DFT results

When the aqueous [CrO₂F₂] complex (tetrahedral, spin multiplicity 1) is calculated with B3LYP-D4/C-PCM with no outer waters, the bond length from Cr to F is 1.721 Å and the bond length from Cr to oxo is 1.548 Å.

When the aqueous [CrF(OH)₂(H₂O)₃] complex (oct., spin mult. 4) is calculated with B3LYP-D4/C-PCM with no outer waters, the bond length from Cr to F is 1.908 Å, the shortest bond length from Cr to hydroxide is 1.898 Å, the longest bond length from Cr to hydroxide is 1.916 Å, the shortest bond length from Cr to water is 2.075 Å and the longest bond length from Cr to water is 2.130 Å.